Simulation summary

When Ni3AuSn2 [P6/mmm] (P6/mmm order with 67% unlike pairs) is calculated with vdW-DF-cx, the calculated energy band gap is 0.00 eV.
When CdGeP$_{2}$ chalcopyrite (biaxially strained by +0.8% in the (110) plane) is calculated with HSE, the calculated energy band gap is 1.65 eV. Measurements on unstrained CdGeP2 (chalcopyrite, I-42d) find a band gap of 1.72 eV (298 K, direct).
When Ca3SnF2 [Cmcm] (at 1.5 GPa) is calculated with HSE, the calculated energy band gap is 1.52 eV.
We ran r²SCANh on Cd4SnSe5 [I-4] (on the lattice of Cd4ZnSe5) and found that its calculated energy band gap is 1.89 eV.